Formula, Symmetry, Case, Theory, ⁶⁹Ga quadrupole coupling constant [MHz], Site spin magnetisation (Voronoi-cell integration) [electrons]
wurtzite GaN, P63mc, "Ge on Ga's site next to Li on Ga's site, charge 0, spin 1/2, about Cs symmetry, nucleus: Ga with 4 N at 1.93 to 1.96 Å, 1.94 Å from the atom with the most spin, mean of 2 alike", PBEsol on HSE06 geometries, 13.6, -0.002